Within r2SCAN+SOC, marcasite-type ruthenium dinitride is found to have an electronic DOS in a window of about ±0.2 eV centered on the Fermi energy of 0.343 states/eV per atom.